DFT results

Task: estimate the transition-state theory on optB88-vdW//r2SCAN+rVV10 result for the reaction [C4H9O3P]H* + MoCl5 → [C4H9O3P]MoCl4* + HCl at a full inhibitor layer of butylphosphonic acid (bound by BuPO3H2 + OH* → PC4H10O3* + H2O; 3.4 per nm²), less one molecule per cell, on amorphous SiO2 with 4.1 OH per 100 Å² of surface (surface cell area 1.45 nm², p = 10 Pa) (remark: not checked against measurements; a chelated product may be lower; no saddle was found; one patch of a glass that a learned potential made; the products lie above the transition state; the slab has a lower form; with estimated vibrations).
Answer: log10 of the net rate per site in s⁻¹ at 250 °C, ignoring competing reactions 2.4, log10 of the net rate per site in s⁻¹ at 400 °C, ignoring competing reactions 4.1 and log10 of the net rate per site in s⁻¹ at 550 °C, ignoring competing reactions 4.0